Calculations on Ti4SnN2O (space group P-6m2, no. 187) with DFT-r2SCAN yield a lattice constant a of 3.063 Å, a lattice constant c of 11.83 Å, a density of 6.119 g/cm³, a mean distance to the nearest neighbour of 2.205 Å and a shortest distance between two atoms of 2.072 Å.
With PET-MAD-S 1.6 (machine-learned potential), we obtain for Cd3HgZnS5 (space group R3m) a volume of 24.3 Å³ per atom.